When monoclinic Hf4CN3 (space group C2/c) (sheared by +4.5% between the [010] and [100] axes) is calculated with r²SCAN, the mean distance to the closest neighbouring atom is 2.235 angstrom, the min. N–1NN distance is 2.238 angstrom and the maximum first-shell N–neighbour separation r_max is 2.337 angstrom.
When monoclinic Mo2Cr2C3 (space group C2/m) (lattice fixed to that of Ti2Cr2C3) is calculated with r²SCAN, the mean distance to the closest neighbouring atom is 1.989 angstrom and the ⟨d_NN⟩ (Mo site, 5-fold coordination) is 2.151 angstrom.